Calculated properties

Compound; Space group; System; Theory; Calculated minimum direct band gap [eV]; Strain energy per atom [meV atom⁻¹]; Applied uniaxial stress (σ > 0 for tension) [GPa]
monoclinic Cu2CdSiS2Te2; C2, #5; +2% uniaxial strain along [001]; DFT-HSE06; 1.604; 1.399; 0.970